Computed values

formula  symmetry  functional  result
Sr$_5$Ag$_2$Ga  I4/mcm  r2SCAN  bulk modulus 25 GPa
Y$_2$PdZn  P2$_1$/m  r2SCAN  mean Bader basin volume (Y) 17.4 Å³; mean Bader basin volume (Pd) 30.6 Å³; mean Bader basin volume (Zn) 25.9 Å³
CaMg$_3$GeN$_4$  Cm  r2SCAN  electrons per atom (filled shells, Ge 4s) 1.0; band centre from the valence band top (filled shells, Ge 4s) -10.95 eV; electrons per atom (filled shells, Ge 4p) 1.3; band centre from the valence band top (filled shells, Ge 4p) -4.28 eV; electrons per atom (filled shells, N 2p) 4.8; band centre from the valence band top (filled shells, N 2p) -2.14 eV
KTlPdBr$_6$  C2  r2SCAN+rVV10  field gradient Vzz (K) -0.68 ×10²¹ V/m²; field gradient's asymmetry (K) 0.34; quadrupole coupling size (K) 0.997 MHz; highest NQR line (K) 0.508 MHz; field gradient Vzz (Tl) -19.6 ×10²¹ V/m²; field gradient's asymmetry (Tl) 0.97
KSc5Se8  C2/m  r2SCAN+rVV10  electrons per atom (filled shells, K 3p) 6.0; band centre from the valence band top (filled shells, K 3p) -14.02 eV; electrons per atom (filled shells, Sc 3d) 1.6; electrons per atom (filled shells, Se 4p) 4.8; band centre from the valence band top (filled shells, Se 4p) -2.20 eV
YFeAl$_3$  Pnma  r2SCAN  shear modulus 62.3 GPa; Young's modulus 151 GPa; Poisson ratio 0.21; density 4.19 g/cm³; hydrostatic bulk modulus 87.7 GPa; universal anisotropy index 0.23
CuP$_4$N$_7$  Pmn2$_1$  r2SCAN  electrons per atom (filled shells, Cu 3d) 9.7; band centre from the valence band top (filled shells, Cu 3d) -0.75 eV; electrons per atom (filled shells, P 3p) 1.4; band centre from the valence band top (filled shells, P 3p) -8.26 eV; electrons per atom (filled shells, N 2p) 4.2; band centre from the valence band top (filled shells, N 2p) -5.22 eV
La$_3$Pd$_2$B$_2$N$_3$  I4/mmm  r2SCAN  unscreened plasma energy of free electrons 4.03 eV; least unscreened plasma energy over polarisations 3.14 eV; lowest plasmon 11.30 eV; sunlight absorbed by an opaque piece 55 %; daylight through a 10 nm film 63 %; width of hyperbolic range 0.00 eV